{"compound": "tetragonal SnCd6Se7", "space_group": "I4/mmm", "system": "in the Pb6SnSe7 lattice", "method": "DFT-PBE", "near-Fermi-level density of states (DOS, window half-width ≈ 0.4 eV) [states/eV per atom]": 0.165}
{"compound": "β-Cu2P2O7", "space_group": "C2/m", "method": "DFT-PBE", "near-Fermi-level density of states (DOS, window half-width ≈ 0.4 eV) [states/eV per atom]": 0.428, "highest spin magnetic moment among all atomic sites [μB]": 0.000}
{"compound": "trigonal W3Ti2HfN6", "space_group": "P3m1", "method": "LDA (VWN)", "near-Fermi-level density of states (DOS, window half-width ≈ 0.4 eV) [states/eV per atom]": 0.379}
{"compound": "rhombohedral Al6As", "space_group": "R-3m", "method": "r2SCAN+SOC", "near-Fermi-level density of states (DOS, window half-width ≈ 0.4 eV) [states/eV per atom]": 0.325}
{"compound": "monoclinic Nb2HfCN2", "space_group": "C2", "method": "DFT-PBEsol", "near-Fermi-level density of states (DOS, window half-width ≈ 0.4 eV) [states/eV per atom]": 0.322, "configurational energy (Immm ordering taken as zero) [meV/atom]": -21.34}
{"compound": "tetragonal Co8MoNb2Ti", "space_group": "P-4m2", "method": "DFT-PBE", "near-Fermi-level density of states (DOS, window half-width ≈ 0.4 eV) [states/eV per atom]": 1.577, "spin polarization near EF [%]": -13.07, "highest spin magnetic moment among all atomic sites [μB]": 0.549}
{"compound": "monoclinic Ni7CoSiGe7", "space_group": "Cm", "method": "r2SCAN+rVV10", "remark": "doubtful: the average over energy may be far from the value at the Fermi level itself, and can even change the other way", "near-Fermi-level density of states (DOS, window half-width ≈ 0.4 eV) [states/eV per atom]": 0.290}
{"compound": "Sn5Si7", "space_group": "Cm", "system": "+2% biaxial strain in the (001) plane, other dimensions held", "method": "r2SCAN+SOC", "near-Fermi-level density of states (DOS, window half-width ≈ 0.4 eV) [states/eV per atom]": 0.056}
{"compound": "trigonal B2NP", "space_group": "P3m1", "method": "DFT-PBEsol", "near-Fermi-level density of states (DOS, window half-width ≈ 0.4 eV) [states/eV per atom]": 0.035}
{"compound": "monoclinic VZrSi4", "space_group": "P2/c", "method": "AM05", "near-Fermi-level density of states (DOS, window half-width ≈ 0.4 eV) [states/eV per atom]": 0.370}
{"compound": "monoclinic Ga2AlAu3S3Se3", "space_group": "Cm", "method": "DFT (LDA)", "near-Fermi-level density of states (DOS, window half-width ≈ 0.4 eV) [states/eV per atom]": 0.214}
{"compound": "orthorhombic ordered W0.75Mo0.25Ge0.25Si1.75", "space_group": "Amm2", "method": "DFT-PBEsol", "near-Fermi-level density of states (DOS, window half-width ≈ 0.4 eV) [states/eV per atom]": 0.141}
{"compound": "kagome Sn6Mn6Lu", "system": "without spin polarization", "method": "DFT-PBE", "remark": "doubtful", "near-Fermi-level density of states (DOS, window half-width ≈ 0.4 eV) [states/eV per atom]": 1.682}
{"compound": "MnAl6", "space_group": "Cmcm", "method": "DFT-PBE", "near-Fermi-level density of states (DOS, window half-width ≈ 0.4 eV) [states/eV per atom]": 0.339}
{"compound": "monoclinic Bi2Cd2O7", "space_group": "C2/m", "method": "PW91", "remark": "doubtful", "near-Fermi-level density of states (DOS, window half-width ≈ 0.4 eV) [states/eV per atom]": 0.087}
{"compound": "tetragonal CdMn5Te", "space_group": "P4/mmm", "method": "DFT-PBEsol", "near-Fermi-level density of states (DOS, window half-width ≈ 0.4 eV) [states/eV per atom]": 0.885, "highest spin magnetic moment among all atomic sites [μB]": 3.120}
{"compound": "trigonal SnIn5Li6", "space_group": "P3m1", "method": "r2SCAN+D3(BJ)", "near-Fermi-level density of states (DOS, window half-width ≈ 0.4 eV) [states/eV per atom]": 0.297}
{"compound": "LiBi6Se8", "space_group": "R-3", "method": "revPBE", "near-Fermi-level density of states (DOS, window half-width ≈ 0.4 eV) [states/eV per atom]": 0.413}
{"compound": "B2 AuMn", "system": "+3% equibiaxial strain in (111), other strain components zero", "experimental value": "unstrained AuMn (body-centred tetragonal, c/a < 1, P4/mmm): ordered moment 4.2 μB (for Mn)", "method": "WC", "near-Fermi-level density of states (DOS, window half-width ≈ 0.4 eV) [states/eV per atom]": 0.592, "highest spin magnetic moment among all atomic sites [μB]": 4.024}
{"compound": "tetragonal Pb3Eu", "space_group": "P4/mmm", "method": "DFT-PBEsol", "near-Fermi-level density of states (DOS, window half-width ≈ 0.4 eV) [states/eV per atom]": 1.055, "highest spin magnetic moment among all atomic sites [μB]": 6.564}
{"compound": "monoclinic Zn2Cu5O7", "space_group": "C2/m", "method": "WC", "near-Fermi-level density of states (DOS, window half-width ≈ 0.4 eV) [states/eV per atom]": 0.626, "spin polarization near EF [%]": -1.07, "highest spin magnetic moment among all atomic sites [μB]": 0.149}
{"compound": "MnP-type nickel monosilicide", "method": "DFT-PBE", "near-Fermi-level density of states (DOS, window half-width ≈ 0.4 eV) [states/eV per atom]": 0.267}
{"compound": "VPt3Se8", "space_group": "P-3m1", "system": "+2% uniaxial strain along [1-100]", "method": "DFT-PBE", "near-Fermi-level density of states (DOS, window half-width ≈ 0.4 eV) [states/eV per atom]": 0.384, "spin polarization near EF [%]": 43.64, "highest spin magnetic moment among all atomic sites [μB]": 2.088}
{"compound": "SbB3P4", "space_group": "Amm2", "method": "rVV10", "near-Fermi-level density of states (DOS, window half-width ≈ 0.4 eV) [states/eV per atom]": 0.273}